CuMnTiO4 (space group Imma) was studied in r2SCAN+U, where its shear modulus of elasticity equals 59 GPa and its tensile modulus equals 158 GPa. Sn₃SiO₁₂P₂ (space group P1) was studied in DFT-r2SCAN, where its cell volume per atom equals 13.6 Å3/atom. Within DFT-r2SCAN, Zr₄LiNaN₆ (space group P3₁12) is found to have a net spin moment of 0.00 Bohr magnetons per atom. Hf2NiAl3 (space group R-3m) was studied in DFT-r2SCAN, where its spin polarization of the current (negative for minority spin) equals 0.00 %, its minimum plasma energy ħω_p over all directions equals 1.77 eV, its maximum plasma frequency over all directions equals 2.56 eV, its ρ × λ equals 32.6 10⁻¹⁶ Ω m², its best-axis resistivity scaling figure of merit ρ0 × λ equals 27.7 10⁻¹⁶ Ω m² and its worst-axis ρλ product equals 50.4 10⁻¹⁶ Ω m².